Calculated properties

C2 Ca1 Mn1 O6 (R-3, No. 148) by r2SCAN+U -> calculated smallest valence-to-conduction band separation at the same k-point 4.56 eV
sodium trifluorostannate (P63mc, No. 186) by DFT (r2SCAN) -> calculated smallest valence-to-conduction band separation at the same k-point 4.82 eV
Ag3Au5Se4 (P-1) by hybrid DFT (HSE06) -> calculated smallest valence-to-conduction band separation at the same k-point 1.78 eV
ZrI2 (Pmn21) by hybrid DFT (HSE06) -> calculated smallest valence-to-conduction band separation at the same k-point 0.75 eV [experiment: band gap = 0.1 eV (β (WTe2 type), approximate, electrical)]
Cd1 La2 O2 Se2 (P42/nmc, No. 137) by hybrid DFT (HSE06) -> calculated smallest valence-to-conduction band separation at the same k-point 3.10 eV [experiment: band gap = 3.3 eV (tetragonal, approximate)]
Cl6 Ra1 Sn1 (R-3, No. 148) by hybrid DFT (HSE06) -> calculated smallest valence-to-conduction band separation at the same k-point 4.06 eV
P2 Se6 Tl1 Y1 (P21, No. 4) by HSEsol -> calculated smallest valence-to-conduction band separation at the same k-point 2.34 eV, calculated band gap including spin-orbit coupling 2.06 eV, density ρ 5.37 g cm⁻³, ΔE vs. competing phases -38 meV per atom
CoO(OH) (Pmn21) by hybrid DFT (HSE06) -> calculated smallest valence-to-conduction band separation at the same k-point 3.77 eV
Cs1 K1 Pt1 Te2 (Cmcm, No. 63) by hybrid DFT (HSE06) -> calculated smallest valence-to-conduction band separation at the same k-point 0.41 eV
I3 In1 Sn1 (Cmcm, No. 63) by hybrid DFT (HSE06) -> calculated smallest valence-to-conduction band separation at the same k-point 2.29 eV
Pt3BrCl5 (P1) by hybrid DFT (HSE06) -> calculated smallest valence-to-conduction band separation at the same k-point 2.78 eV
Ag1 Ba1 Li1 S2 (P4/nmm, No. 129) by hybrid DFT (HSE06) -> calculated smallest valence-to-conduction band separation at the same k-point 2.64 eV, density ρ 4.88 g cm⁻³, ΔE vs. competing phases 53 meV per atom
Co5 Nb4 Sb5 (I-4, No. 82) by hybrid DFT (HSE06) -> calculated smallest valence-to-conduction band separation at the same k-point 1.80 eV
Li2YBiI6 (P21/m) by r2SCAN+D4 -> calculated smallest valence-to-conduction band separation at the same k-point 1.56 eV
Cu3 S3 Y1 (R-3, No. 148) by hybrid DFT (HSE06) -> calculated smallest valence-to-conduction band separation at the same k-point 2.52 eV [experiment: Cu3 S3 Y1 (trigonal, P-3): band gap = 1.78 eV (conductivity)]
Ca2CrRuO6 (R-3) by r2SCAN+U -> calculated smallest valence-to-conduction band separation at the same k-point 1.07 eV
Ba2 Cs2 Po2 Pt1 (R-3m, No. 166) by hybrid DFT (HSE06) -> calculated smallest valence-to-conduction band separation at the same k-point 1.92 eV
elpasolite Cs2NaYF6 (Fm-3m) by hybrid DFT (HSE06) -> calculated smallest valence-to-conduction band separation at the same k-point 9.12 eV, density ρ 4.31 g cm⁻³, ΔE vs. competing phases -20 meV per atom
F5 Mn2 (C2, No. 5) by r2SCAN+U -> calculated smallest valence-to-conduction band separation at the same k-point 1.05 eV
cesium tetraiodogallate (Pnma, No. 62) by HSEsol -> calculated smallest valence-to-conduction band separation at the same k-point 3.30 eV, calculated band gap including spin-orbit coupling 3.07 eV, density ρ 4.14 g cm⁻³, ΔE vs. competing phases 16 meV per atom
UO2(OH)2·H2O (Cm, No. 8) by r2SCAN+rVV10 -> calculated smallest valence-to-conduction band separation at the same k-point 2.74 eV
Hg3F7 (C2/m) by DFT (r2SCAN) -> calculated smallest valence-to-conduction band separation at the same k-point 1.55 eV
B2 La1 O6 Rh1 (R-3, No. 148) by hybrid DFT (HSE06) -> calculated smallest valence-to-conduction band separation at the same k-point 4.00 eV
F2 I2 Sn1 (P2/c, No. 13) by hybrid DFT (HSE06) -> calculated smallest valence-to-conduction band separation at the same k-point 2.00 eV